Simulation summary

Q: What does SCAN give for hexagonal manganese monoselenide [P6<sub>3</sub>mc, #186] (remark: not the ground state)?
A: The net magnetic moment is 2.5 μB per atom.

Task: estimate the TPSS result for trigonal BaO<sub>6</sub>RhW [P312, #149].
Answer: net magnetic moment 0.1 μB per atom

Task: estimate the HSE06 result for Ti2MnFeIr2Al2 [P-4m2] (on the lattice of Hf2MnFeIr2Al2).
Answer: calculated band gap 0.0 eV

Q: What does r2SCAN give for tetragonal Co<sub>12</sub>NbTaTi<sub>2</sub> [P4/mmm, #123] (uniaxial [100] strain of -1.6%)?
A: The volume is 11 Å³ per atom.

Task: estimate the LDA result for K2LiGaF6 [Fm-3m].
Answer: calculated band gap 6.2 eV

Q: What does SCAN give for monoclinic AlN<sub>4</sub>Sc<sub>2</sub>Y [C2/m, #12] (+1% equibiaxial strain in (010))?
A: The calculated band gap is 0.8 eV.

Task: estimate the PBEsol result for orthorhombic Fe<sub>3</sub>NiPd<sub>2</sub> [Imma, #74] (+0.8% equibiaxial strain in (001)).
Answer: net magnetic moment 1.6 μB per atom

Task: estimate the r2SCAN+SOC result for tetragonal Co<sub>2</sub>FeGa<sub>2</sub>Ir<sub>2</sub>Zn [P4mm, #99].
Answer: density of states within about 0.2 eV of the Fermi level 0.364 states/eV per atom, largest spin moment on one atom 3.074 μB and largest orbital moment on one atom, in size 0.052 μB

Q: What does PBEsol give for orthorhombic As<sub>2</sub>MgSn<sub>2</sub> [Cmc2<sub>1</sub>, #36] (uniaxial [100] strain of +1%)?
A: The volume is 24 Å³ per atom.

Q: What does TM give for orthorhombic Mg<sub>4</sub>S<sub>7</sub>Sn<sub>3</sub> [Imm2, #44]?
A: The calculated smallest direct gap is 0.637 eV.

Task: estimate the PET-OMat-S (machine-learned potential) result for orthorhombic Al<sub>4</sub>CoLa [Cmcm, #63].
Answer: formation energy -0.5 eV per atom

Q: What does HSE06 give for hexagonal Sb<sub>2</sub>Sc<sub>3</sub>Te [P6<sub>3</sub>/mmc, #194] (remark: doubtful: it includes the strain energy of another functional's geometry)?
A: The formation energy is -1.2 eV per atom.

Task: estimate the BEEF-vdW result for trigonal Al<sub>3</sub>Ga<sub>3</sub>N<sub>4</sub>P<sub>2</sub> [P3m1, #156].
Answer: density of states within about 0.4 eV of the Fermi level 0.047 states/eV per atom

As measured, unstrained Co2B (I4/mcm) has a band gap of 0 eV (a metal, no gap).
Q: What does r2SCAN give for tetragonal dicobalt boride [I4/mcm, #140] (-1.2% equibiaxial strain in (001))?
A: The calculated band gap is 0.0 eV.

Q: What does rev-vdW-DF2 give for rhombohedral ordered Ge<sub>0.8</sub>Si<sub>0.2</sub>C [R3m, #160]?
A: The volume is 13 Å³ per atom.

Q: What does HSE06 give for monoclinic CoNi<sub>3</sub>Ti<sub>4</sub> [Cm, #8] (25% unlike-species pairs, Cm ordering)?
A: The density of states within about 0.4 eV of the Fermi level is 0.471 states/eV per atom.

Task: estimate the HSE06 result for trigonal HgMg<sub>2</sub>Te<sub>4</sub>Zn [P3m1, #156].
Answer: volume 33 Å³ per atom

Q: What does HSE06 give for orthorhombic CaGa<sub>2</sub>Se<sub>2</sub>Te<sub>2</sub> [Cccm, #66]?
A: The volume is 29 Å³ per atom.

Q: What does r2SCAN give for tetragonal Ni<sub>2</sub>NpSi<sub>2</sub> [I4/mmm, #139] (+2.25% (110) biaxial strain, out-of-plane dimension fixed)?
A: The density of states within about 0.4 eV of the Fermi level is 0.950 states/eV per atom and the spin polarisation near the Fermi level is -2.02 %.

Q: What does r2SCAN give for tetragonal NbSbTi<sub>2</sub> [P4/mmm, #123]?
A: The density of states within about 0.2 eV of the Fermi level is 0.746 states/eV per atom and the mean Fermi velocity is 3.314 10⁵ m/s.

Task: estimate the HSE06 result for tetragonal Na<sub>3</sub>NiO<sub>2</sub> [P4<sub>2</sub>/mnm, #136] (in the ferromagnetic phase).
Answer: net magnetic moment 0.2 μB per atom

Task: estimate the rVV10 result for triclinic C<sub>34</sub>H<sub>54</sub>Se<sub>2</sub> [P-1, #2].
Answer: calculated band gap 2.4 eV

Q: What does HSE06 give for MgCdZnPbS4 [I-4]?
A: The formation energy is -0.9 eV per atom.

Task: estimate the r2SCAN result for CrGe2 [P6222] (on the lattice of CrSi2).
Answer: calculated band gap 0.5 eV